| Compound | Space group | Case | experiment | Functional | Electron affinity χ [eV] |
|---|---|---|---|---|---|
| hexagonal lanthana (0001) | P$\bar{3}$m1, #164 | thickness t = 6.2 Å | La2O3 (P-3m1): electron affinity 1.9 eV | PBE+D3 | 1.75 |